Calculated properties

## a-InGaZnO4 (low density, 4.75 g/cc), O atom (neighbours In at 2.07 Å (which has 5 O), In at 2.18 Å (4 O), In at 2.25 Å (5 O), In at 2.44 Å (6 O); 3.7 Å from the defect) at interstitial H (charge -1; as H on metal; nearest metals In at 1.7 Å, Zn at 3.2 Å, Ga at 3.4 Å, Ga at 3.7 Å and Zn at 3.8 Å)
LAK ΔSCF on r²SCAN geometries results
remark: not checked against measurements; a learned potential made the glass; usually not the lowest form at this charge; without the cell's charged background, about 0.2 eV higher per unit of positive charge
O 1s XPS binding energy shift vs. the mean over O atoms in the defect-free film: -0.54 eV